{"formula": "orthorhombic In4STe2", "sg": "#58", "case": "temperature: 600, bands: hse06, doping: 19", "xc": "Boltzmann transport at a constant relaxation time (r2SCAN's bands fitted to HSE06's, with spin-orbit coupling)", "CRTA Seebeck coefficient α at nh = 10¹⁹ cm⁻³ and T = 600 K [μV K⁻¹]": 326, "conductivity mass of holes (p = 10¹⁹ cm⁻³, T = 600 K) [mₑ]": 0.58, "complexity factor at 600 K under 10¹⁹ cm⁻³ hole doping": 1.2, "maximum p-type power factor at 600 K (τ = 10 fs) [μW/(cm K²)]": 9.0, "best-axis power factor S²σ at optimal hole doping at 600 K for a relaxation time of 10 fs [μW/(cm K²)]": 11.3, "best-to-worst-axis S²σ ratio at 600 K, at the hole concentration that maximizes the best-axis S²σ": 1.7}
{"formula": "monoclinic Ag3AuCu8O6", "sg": "#12", "case": "temperature: 600, bands: hse06, doping: 19", "xc": "Boltzmann transport at a constant relaxation time (r2SCAN's bands fitted to HSE06's, with spin-orbit coupling)", "CRTA Seebeck coefficient α at nh = 10¹⁹ cm⁻³ and T = 600 K [μV K⁻¹]": 421, "conductivity mass of holes (p = 10¹⁹ cm⁻³, T = 600 K) [mₑ]": 1.45, "complexity factor at 600 K under 10¹⁹ cm⁻³ hole doping": 0.9, "maximum p-type power factor at 600 K (τ = 10 fs) [μW/(cm K²)]": 19.5, "best-axis power factor S²σ at optimal hole doping at 600 K for a relaxation time of 10 fs [μW/(cm K²)]": 34.6, "best-to-worst-axis S²σ ratio at 600 K, at the hole concentration that maximizes the best-axis S²σ": 2.7}
{"formula": "trigonal bismuth telluride", "sg": "#164", "case": "temperature: 600, bands: hse06, doping: 19", "xc": "Boltzmann transport at a constant relaxation time (r2SCAN's bands fitted to HSE06's, with spin-orbit coupling)", "CRTA Seebeck coefficient α at nh = 10¹⁹ cm⁻³ and T = 600 K [μV K⁻¹]": 36, "conductivity mass of holes (p = 10¹⁹ cm⁻³, T = 600 K) [mₑ]": 0.44, "complexity factor at 600 K under 10¹⁹ cm⁻³ hole doping": 3.0, "maximum p-type power factor at 600 K (τ = 10 fs) [μW/(cm K²)]": 18.2, "best-axis power factor S²σ at optimal hole doping at 600 K for a relaxation time of 10 fs [μW/(cm K²)]": 25.9, "best-to-worst-axis S²σ ratio at 600 K, at the hole concentration that maximizes the best-axis S²σ": 1.1}
{"formula": "orthorhombic palladium(II) bromide", "sg": "#58", "case": "temperature: 600, bands: hse06, doping: 19", "xc": "Boltzmann transport at a constant relaxation time (r2SCAN's bands fitted to HSE06's, with spin-orbit coupling)", "CRTA Seebeck coefficient α at nh = 10¹⁹ cm⁻³ and T = 600 K [μV K⁻¹]": 486, "conductivity mass of holes (p = 10¹⁹ cm⁻³, T = 600 K) [mₑ]": 1.90, "complexity factor at 600 K under 10¹⁹ cm⁻³ hole doping": 1.2, "maximum p-type power factor at 600 K (τ = 10 fs) [μW/(cm K²)]": 23.3, "best-axis power factor S²σ at optimal hole doping at 600 K for a relaxation time of 10 fs [μW/(cm K²)]": 45.3, "best-to-worst-axis S²σ ratio at 600 K, at the hole concentration that maximizes the best-axis S²σ": 3.2}
{"formula": "rhombohedral Sb2SnTe4", "sg": "#166", "case": "temperature: 600, bands: hse06, doping: 19", "xc": "Boltzmann transport at a constant relaxation time (r2SCAN's bands fitted to HSE06's, with spin-orbit coupling)", "CRTA Seebeck coefficient α at nh = 10¹⁹ cm⁻³ and T = 600 K [μV K⁻¹]": 314, "conductivity mass of holes (p = 10¹⁹ cm⁻³, T = 600 K) [mₑ]": 0.18, "complexity factor at 600 K under 10¹⁹ cm⁻³ hole doping": 7.5, "maximum p-type power factor at 600 K (τ = 10 fs) [μW/(cm K²)]": 52.4, "best-axis power factor S²σ at optimal hole doping at 600 K for a relaxation time of 10 fs [μW/(cm K²)]": 56.1, "best-to-worst-axis S²σ ratio at 600 K, at the hole concentration that maximizes the best-axis S²σ": 1.2}
{"formula": "trigonal antimony selenide", "sg": "#164", "case": "temperature: 600, bands: hse06, doping: 19", "xc": "Boltzmann transport at a constant relaxation time (r2SCAN's bands fitted to HSE06's, with spin-orbit coupling)", "CRTA Seebeck coefficient α at nh = 10¹⁹ cm⁻³ and T = 600 K [μV K⁻¹]": 272, "conductivity mass of holes (p = 10¹⁹ cm⁻³, T = 600 K) [mₑ]": 0.35, "complexity factor at 600 K under 10¹⁹ cm⁻³ hole doping": 1.3, "maximum p-type power factor at 600 K (τ = 10 fs) [μW/(cm K²)]": 56.4, "best-axis power factor S²σ at optimal hole doping at 600 K for a relaxation time of 10 fs [μW/(cm K²)]": 59.3, "best-to-worst-axis S²σ ratio at 600 K, at the hole concentration that maximizes the best-axis S²σ": 1.2}
{"formula": "monoclinic Rh5S8Tl", "sg": "#12", "case": "temperature: 600, bands: hse06, doping: 19", "xc": "Boltzmann transport at a constant relaxation time (r2SCAN's bands fitted to HSE06's, with spin-orbit coupling)", "CRTA Seebeck coefficient α at nh = 10¹⁹ cm⁻³ and T = 600 K [μV K⁻¹]": 479, "conductivity mass of holes (p = 10¹⁹ cm⁻³, T = 600 K) [mₑ]": 1.07, "complexity factor at 600 K under 10¹⁹ cm⁻³ hole doping": 2.7, "maximum p-type power factor at 600 K (τ = 10 fs) [μW/(cm K²)]": 27.2, "best-axis power factor S²σ at optimal hole doping at 600 K for a relaxation time of 10 fs [μW/(cm K²)]": 34.2, "best-to-worst-axis S²σ ratio at 600 K, at the hole concentration that maximizes the best-axis S²σ": 1.5}
{"formula": "orthorhombic BiInNaSb3", "sg": "#62", "case": "temperature: 600, bands: hse06, doping: 19", "xc": "Boltzmann transport at a constant relaxation time (r2SCAN's bands fitted to HSE06's, with spin-orbit coupling)", "CRTA Seebeck coefficient α at nh = 10¹⁹ cm⁻³ and T = 600 K [μV K⁻¹]": 356, "conductivity mass of holes (p = 10¹⁹ cm⁻³, T = 600 K) [mₑ]": 0.61, "complexity factor at 600 K under 10¹⁹ cm⁻³ hole doping": 1.9, "maximum p-type power factor at 600 K (τ = 10 fs) [μW/(cm K²)]": 15.0, "best-axis power factor S²σ at optimal hole doping at 600 K for a relaxation time of 10 fs [μW/(cm K²)]": 35.7, "best-to-worst-axis S²σ ratio at 600 K, at the hole concentration that maximizes the best-axis S²σ": 14.3}